Calculated properties

crystal & symmetry & case & functional & result \\
\hline
Al2GaInN4 & No. 8 & +2.4% [010] uniaxial strain, lateral dimensions fixed & PBEsol & mean distance to the nearest neighbour 1.941 Å; shortest distance from Ga to its first shell of neighbours 1.933 Å; longest distance from Ga to its first shell of neighbours 2.021 Å \\
Mo2NbP4Ta & No. 156 & [1-100]–[0001] shear strain: +1.8% & PBE & mean distance to the nearest neighbour 2.475 Å; shortest distance from Mo to its first shell of neighbours 2.442 Å; longest distance from Mo to its first shell of neighbours 2.500 Å \\
AlIn5N6 & No. 156 & +1.5% equibiaxial strain in (0001), other strain components zero & PBE & mean distance to the nearest neighbour 2.124 Å; shortest distance from Al to its first shell of neighbours 1.892 Å; longest distance from Al to its first shell of neighbours 2.110 Å \\
Al2O6SrTi & No. 123 & using the SrAl2HfO6 cell parameters & r2SCAN & mean distance to the nearest neighbour 1.967 Å; mean distance from the Ti site to its 12 nearest neighbours 2.483 Å \\